| Formula | Symmetry | System | Functional | Result | measured |
|---|---|---|---|---|---|
| B1 AgBr | - | - | DFT (PBEsol) | Voigt–Reuss–Hill shear modulus 10.47 GPa; isotropic Young's modulus in the Voigt–Reuss–Hill (VRH) scheme 29.46 GPa; elastic stiffness constant C11 78.05 GPa; elastic stiffness constant C12 39.71 GPa; elastic stiffness constant C44 6.82 GPa; maximum zone-centre vibrational frequency of the computational cell 134.6 cm^-1 | shear modulus = 8.8 GPa, Young's modulus = 25.3 GPa, C11 = 56 GPa (NaCl structure), C12 = 33 GPa (single crystal, 293 K, ultrasonic), C44 = 7.2 GPa (single crystal, 293 K, ultrasonic) |
| TaNbCN | Pmm2 | - | MACE-MPA-0 (machine-learned potential) | Voigt–Reuss–Hill shear modulus 117.7 GPa; isotropic Young's modulus in the Voigt–Reuss–Hill (VRH) scheme 314.0 GPa; Voigt-Reuss-Hill Poisson ratio ν_VRH 0.334; speed of sound (longitudinal, polycrystalline) 6.566 km/s; S-wave velocity of the polycrystalline material 3.276 km/s; Debye temperature from elastic constants 486.9 K | - |
| thortveitite-type In₂Si₂O₇ | - | - | PET-OMAD-S (machine-learned potential) | Voigt–Reuss–Hill shear modulus 61.30 GPa; isotropic Young's modulus in the Voigt–Reuss–Hill (VRH) scheme 162.8 GPa; maximum zone-centre vibrational frequency of the computational cell 1126 cm^-1; Voigt-Reuss-Hill Poisson ratio ν_VRH 0.328; speed of sound (longitudinal, polycrystalline) 6.934 km/s; S-wave velocity of the polycrystalline material 3.507 km/s | - |
| AlB2-type MoB₂ | - | 20 GPa | PET-OMAD-S (machine-learned potential) | Voigt–Reuss–Hill shear modulus 215.9 GPa; isotropic Young's modulus in the Voigt–Reuss–Hill (VRH) scheme 542.8 GPa; elastic stiffness constant C11 700.8 GPa; elastic stiffness constant C12 171.0 GPa; elastic stiffness constant C13 267.1 GPa; elastic stiffness constant C33 541.8 GPa | MoB2 (phase not stated) at ambient pressure: Young's modulus = 569 GPa |
| hexagonal LaBr₃ | - | - | DFT (PBE) | Voigt–Reuss–Hill shear modulus 13.07 GPa; isotropic Young's modulus in the Voigt–Reuss–Hill (VRH) scheme 33.57 GPa; elastic stiffness constant C11 35.18 GPa; elastic stiffness constant C12 12.69 GPa; elastic stiffness constant C13 25.91 GPa | - |
| body-centered cubic Rb | - | 6 GPa | PET-OMAD-S (machine-learned potential) | Voigt–Reuss–Hill shear modulus 6.04 GPa; isotropic Young's modulus in the Voigt–Reuss–Hill (VRH) scheme 16.49 GPa; elastic stiffness constant C11 25.73 GPa; elastic stiffness constant C12 17.56 GPa; elastic stiffness constant C44 7.86 GPa; Voigt-Reuss-Hill Poisson ratio ν_VRH 0.364 | Rb (Im-3m) at ambient pressure: C12 = 2.44 GPa (single crystal, 298 K); Rb (bcc, Im-3m) at ambient pressure: shear modulus = 0.91 GPa, Young's modulus = 2.35 GPa (300 K, annealed), Poisson's ratio = 0.3; Rb (cubic, Im-3m) at ambient pressure: C11 = 2.96 GPa (single crystal, 170 K), C44 = 1.71 GPa (single crystal, 170 K) |
| LaAl₂As₂ | P3̄m1 | - | PET-OMat-S (machine-learned potential) | Voigt–Reuss–Hill shear modulus 29.55 GPa; isotropic Young's modulus in the Voigt–Reuss–Hill (VRH) scheme 76.68 GPa; elastic stiffness constant C11 89.29 GPa; elastic stiffness constant C12 57.02 GPa; elastic stiffness constant C13 37.12 GPa; elastic stiffness constant C33 128.4 GPa | - |
| ordered Cd₀.₂₅Zn₀.₇₅Se | Cm | - | PET-OMAD-S (machine-learned potential) | Voigt–Reuss–Hill shear modulus 22.94 GPa; isotropic Young's modulus in the Voigt–Reuss–Hill (VRH) scheme 60.87 GPa; Voigt-Reuss-Hill Poisson ratio ν_VRH 0.327; speed of sound (longitudinal, polycrystalline) 4.041 km/s; S-wave velocity of the polycrystalline material 2.051 km/s; Debye temperature from elastic constants 238.1 K | - |
| zinc-blende CdSe | F-43m | - | DFT (PBEsol) | Voigt–Reuss–Hill shear modulus 15.63 GPa; isotropic Young's modulus in the Voigt–Reuss–Hill (VRH) scheme 42.66 GPa; elastic stiffness constant C11 64.49 GPa; elastic stiffness constant C12 46.50 GPa; elastic stiffness constant C44 22.63 GPa; maximum zone-centre vibrational frequency of the computational cell 183.5 cm^-1 | CdSe (F-43m): Young's modulus = 53 GPa (film, on GaSb (211)B substrate, nanoindentation); CdSe (P63mc): shear modulus = 15.3 GPa |
| Al3AsSb2 | I-4m2 | - | PET-OMat-S (machine-learned potential) | Voigt–Reuss–Hill shear modulus 31.52 GPa; isotropic Young's modulus in the Voigt–Reuss–Hill (VRH) scheme 79.08 GPa; elastic stiffness constant C11 101.8 GPa; elastic stiffness constant C12 20.88 GPa; elastic stiffness constant C13 38.81 GPa; elastic stiffness constant C33 82.24 GPa | - |
| SiO₂ | Cc | - | DFT (PBEsol) | Voigt–Reuss–Hill shear modulus 22.85 GPa; isotropic Young's modulus in the Voigt–Reuss–Hill (VRH) scheme 47.97 GPa; Voigt-Reuss-Hill Poisson ratio ν_VRH 0.050; speed of sound (longitudinal, polycrystalline) 4.742 km/s; S-wave velocity of the polycrystalline material 3.264 km/s | SiO2 (amorphous): Poisson's ratio = 0.17 (glass), longitudinal speed of sound = 5.9 km/s, transverse speed of sound = 3.767 km/s (298 K, ultrasonic pulse); SiO2 (amorphous, fused quartz): Young's modulus = 73.1 GPa; SiO2 (amorphous, glass): shear modulus = 31 GPa |
| alpha-MgH2 | P42/mnm | - | PET-OMAD-S (machine-learned potential) | Voigt–Reuss–Hill shear modulus 30.36 GPa; isotropic Young's modulus in the Voigt–Reuss–Hill (VRH) scheme 76.58 GPa; elastic stiffness constant C11 70.96 GPa; elastic stiffness constant C12 44.65 GPa; elastic stiffness constant C13 33.29 GPa; elastic stiffness constant C33 124.4 GPa | - |
| ordered ZnSe₀.₂₅S₀.₇₅ | P4̄3m | - | PET-OMAD-S (machine-learned potential) | Voigt–Reuss–Hill shear modulus 32.14 GPa; isotropic Young's modulus in the Voigt–Reuss–Hill (VRH) scheme 83.89 GPa; maximum zone-centre vibrational frequency of the computational cell 308.4 cm^-1; mixing enthalpy with respect to F4̄3m ZnSe and F4̄3m ZnS 6.939 meV/atom; Voigt-Reuss-Hill Poisson ratio ν_VRH 0.305; speed of sound (longitudinal, polycrystalline) 5.025 km/s | - |
| ordered Sr₀.₅Ca₀.₅WO₄ | I4̄ | - | DFT (PBEsol) | Voigt–Reuss–Hill shear modulus 31.25 GPa; isotropic Young's modulus in the Voigt–Reuss–Hill (VRH) scheme 82.44 GPa; maximum zone-centre vibrational frequency of the computational cell 910.5 cm^-1; mixing enthalpy with respect to I41/a CaWO₄ and I41/a SrWO₄ 7.766 meV/atom; Voigt-Reuss-Hill Poisson ratio ν_VRH 0.319; speed of sound (longitudinal, polycrystalline) 4.319 km/s | - |
| Ge2STe | R3m | +0.5% biaxial strain in the (0001) plane | rev-vdW-DF2 | Voigt–Reuss–Hill shear modulus 21.78 GPa; isotropic Young's modulus in the Voigt–Reuss–Hill (VRH) scheme 55.06 GPa; elastic stiffness constant C11 97.50 GPa; elastic stiffness constant C12 26.66 GPa; elastic stiffness constant C13 23.21 GPa | - |
| LiHgP | F-43m | - | DFT-LDA | Voigt–Reuss–Hill shear modulus 36.96 GPa; isotropic Young's modulus in the Voigt–Reuss–Hill (VRH) scheme 93.38 GPa; elastic stiffness constant C11 105.3 GPa; elastic stiffness constant C12 46.00 GPa; elastic stiffness constant C44 42.81 GPa; Voigt-Reuss-Hill Poisson ratio ν_VRH 0.263 | - |
| La₃ScN | Pm3̄m | - | PET-MAD-S 1.6 (machine-learned potential) | Voigt–Reuss–Hill shear modulus 22.65 GPa; isotropic Young's modulus in the Voigt–Reuss–Hill (VRH) scheme 58.69 GPa; elastic stiffness constant C11 78.04 GPa; elastic stiffness constant C12 32.72 GPa; elastic stiffness constant C44 22.65 GPa; Voigt-Reuss-Hill Poisson ratio ν_VRH 0.295 | - |
| ordered Sn₀.₅Ge₀.₅O₂ | I4̄m2 | - | DFT (PBEsol) | Voigt–Reuss–Hill shear modulus 62.90 GPa; isotropic Young's modulus in the Voigt–Reuss–Hill (VRH) scheme 167.3 GPa; elastic stiffness constant C11 292.7 GPa; elastic stiffness constant C12 83.77 GPa; elastic stiffness constant C13 124.6 GPa | - |
| ordered Cd₀.₅Hg₀.₅Te | P4̄m2 | - | PET-OMAD-S (machine-learned potential) | Voigt–Reuss–Hill shear modulus 11.12 GPa; isotropic Young's modulus in the Voigt–Reuss–Hill (VRH) scheme 30.48 GPa; elastic stiffness constant C11 58.19 GPa; elastic stiffness constant C12 24.04 GPa; elastic stiffness constant C13 35.16 GPa; elastic stiffness constant C33 46.71 GPa | - |
| ordered In₀.₂₅Al₀.₇₅P | P4̄m2 | - | PET-OMAD-S (machine-learned potential) | Voigt–Reuss–Hill shear modulus 37.48 GPa; isotropic Young's modulus in the Voigt–Reuss–Hill (VRH) scheme 96.88 GPa; elastic stiffness constant C11 136.8 GPa; elastic stiffness constant C12 36.44 GPa; elastic stiffness constant C13 60.79 GPa; elastic stiffness constant C33 110.6 GPa | - |
| K3AgCl4 | Pm-3m | - | DFT (PBE) | Voigt–Reuss–Hill shear modulus 9.89 GPa; isotropic Young's modulus in the Voigt–Reuss–Hill (VRH) scheme 25.60 GPa; maximum zone-centre vibrational frequency of the computational cell 177.8 cm^-1; Voigt-Reuss-Hill Poisson ratio ν_VRH 0.294; speed of sound (longitudinal, polycrystalline) 3.606 km/s; S-wave velocity of the polycrystalline material 1.948 km/s | - |
| Ta₂NbCN₂ | Amm2 | - | PET-OMat-S (machine-learned potential) | Voigt–Reuss–Hill shear modulus 168.9 GPa; isotropic Young's modulus in the Voigt–Reuss–Hill (VRH) scheme 424.8 GPa; Voigt-Reuss-Hill Poisson ratio ν_VRH 0.257; speed of sound (longitudinal, polycrystalline) 6.666 km/s; S-wave velocity of the polycrystalline material 3.811 km/s; Debye temperature from elastic constants 554.2 K | - |
| Na8S3O | Pm-3m | - | DFT (PBEsol) | Voigt–Reuss–Hill shear modulus 17.79 GPa; isotropic Young's modulus in the Voigt–Reuss–Hill (VRH) scheme 45.00 GPa; maximum zone-centre vibrational frequency of the computational cell 268.9 cm^-1; mixing enthalpy with respect to Fm3̄m Na₂O and Fm3̄m Na₂S 45.58 meV/atom; Voigt-Reuss-Hill Poisson ratio ν_VRH 0.265; speed of sound (longitudinal, polycrystalline) 5.298 km/s | - |
| BaAlGeH | P3m1 | at 4 GPa | DFT (PBEsol) | Voigt–Reuss–Hill shear modulus 47.16 GPa; isotropic Young's modulus in the Voigt–Reuss–Hill (VRH) scheme 114.4 GPa; elastic stiffness constant C11 159.7 GPa; elastic stiffness constant C12 41.84 GPa; elastic stiffness constant C13 41.05 GPa | - |
| Si2CSn | Fmm2 | - | DFT (PBEsol) | Voigt–Reuss–Hill shear modulus 52.24 GPa; isotropic Young's modulus in the Voigt–Reuss–Hill (VRH) scheme 133.4 GPa; Voigt-Reuss-Hill Poisson ratio ν_VRH 0.277; speed of sound (longitudinal, polycrystalline) 6.359 km/s; S-wave velocity of the polycrystalline material 3.534 km/s; Debye temperature from elastic constants 442.7 K | - |
| Sc₄C₃ | R3̄m | - | PET-OMat-S+D3(BJ) (machine-learned potential) | Voigt–Reuss–Hill shear modulus 38.87 GPa; isotropic Young's modulus in the Voigt–Reuss–Hill (VRH) scheme 105.4 GPa; elastic stiffness constant C11 172.0 GPa; elastic stiffness constant C12 112.5 GPa; elastic stiffness constant C13 86.44 GPa; elastic stiffness constant C33 179.3 GPa | - |
| ScYGaN₃ | P3m1 | with the lattice vectors of ScInGaN₃ | PET-MAD-S 1.6 (machine-learned potential) | Voigt–Reuss–Hill shear modulus 123.8 GPa; isotropic Young's modulus in the Voigt–Reuss–Hill (VRH) scheme 317.4 GPa; elastic stiffness constant C11 433.3 GPa; elastic stiffness constant C12 176.5 GPa; elastic stiffness constant C13 131.1 GPa; elastic stiffness constant C33 442.5 GPa | - |
| Na₄Cl₃F | Pm3̄m | - | DFT (PBEsol) | Voigt–Reuss–Hill shear modulus 16.87 GPa; isotropic Young's modulus in the Voigt–Reuss–Hill (VRH) scheme 42.21 GPa; maximum zone-centre vibrational frequency of the computational cell 229.9 cm^-1; Voigt-Reuss-Hill Poisson ratio ν_VRH 0.251; speed of sound (longitudinal, polycrystalline) 4.765 km/s; S-wave velocity of the polycrystalline material 2.748 km/s | - |
| antifluorite Rb₂Se | - | - | DFT (PBEsol) | Voigt–Reuss–Hill shear modulus 7.03 GPa; isotropic Young's modulus in the Voigt–Reuss–Hill (VRH) scheme 18.32 GPa; elastic stiffness constant C11 26.74 GPa; elastic stiffness constant C12 9.80 GPa; elastic stiffness constant C44 6.21 GPa | - |
| TaWGe | P3m1 | - | PET-MAD-S 1.6 (machine-learned potential) | Voigt–Reuss–Hill shear modulus 71.77 GPa; isotropic Young's modulus in the Voigt–Reuss–Hill (VRH) scheme 189.9 GPa; elastic stiffness constant C11 244.1 GPa; elastic stiffness constant C12 105.4 GPa; elastic stiffness constant C13 144.7 GPa; elastic stiffness constant C33 392.4 GPa | - |
| ordered ZnS₀.₅Te₀.₅ | R3m | (0001) biaxial strain, ε = +1.5% | DFT (PBEsol) | Voigt–Reuss–Hill shear modulus 26.99 GPa; isotropic Young's modulus in the Voigt–Reuss–Hill (VRH) scheme 69.64 GPa; elastic stiffness constant C11 94.67 GPa; elastic stiffness constant C12 34.30 GPa; elastic stiffness constant C13 32.90 GPa | - |
| NaCl-type LaSb | - | - | MACE-MPA-0 (machine-learned potential) | Voigt–Reuss–Hill shear modulus 31.46 GPa; isotropic Young's modulus in the Voigt–Reuss–Hill (VRH) scheme 77.94 GPa; elastic stiffness constant C11 118.9 GPa; elastic stiffness constant C12 15.11 GPa; elastic stiffness constant C44 22.22 GPa; Voigt-Reuss-Hill Poisson ratio ν_VRH 0.239 | - |